First-principles data

r2SCAN predicts that Ta incorporated on the Hf sublattice adjacent to Si incorporated on the Hf sublattice in ferroelectric orthorhombic HfO<sub>2</sub> (remark: some electrons of Si_Hf–Ta_Hf(-6) may be the host's own; Si_Hf–Ta_Hf(-6) may not be converged; the host may rearrange around Si_Hf–Ta_Hf(-6); some electrons of Ta_Hf(-4) may be the host's own) has a binding energy of the complex (Si<sub>Hf</sub>′′ + Ta<sub>Hf</sub>′′′′ ⇌ (Si<sub>Hf</sub>–Ta<sub>Hf</sub>)′′′′′′, positive means attraction) of -0.69 eV.